- LiH3F3(PF6) (R3): r²SCAN E_form -2.4 eV per atom
- KNaLa2O4 (Pmma): r2SCAN+rVV10 calculated lowest direct bandgap 4.14 eV